CoCl2, free-standing 2D crystal, +1.5% uniaxial strain along a shortest lattice vector, other dimensions held / PW91 / ionization potential (IP): 6.31 eV
MgB2ZrO6 (R-3, No. 148), -1.5% biaxial strain in the (0001) plane / GLLB-SC / directionally averaged hole effective mass (harmonic mean): 2.933 m₀
WSeS, free-standing 2D crystal / HSE06@PBE (remark: doubtful) / electron affinity: 3.23 eV
RhCo (P-6m2, No. 187), +2% biaxial strain in the (0001) plane / PBEsol (remark: without LO-TO splitting) / highest-frequency Γ mode without LO–TO splitting: 278 cm-1